Computed values

rev-vdW-DF2//r2SCAN+rVV10 run on Si(OEt)4 adsorbed on α-cristobalite SiO2(101) with 4.9 F per nm², molecularly adsorbed at 0.61 per nm² (remark: not checked against measurements) finished: adsorption energy (negative if bound) = -0.57 eV
r2SCAN run on monoclinic HfO2, F_O-Lu_Hf pair, q = 0, 3-fold coordinated O site, host O–Hf bond lengths 2.04–2.14 Å finished: Bader charge of O (one atom 5.0 Å from the defect's centre) = -1.35 e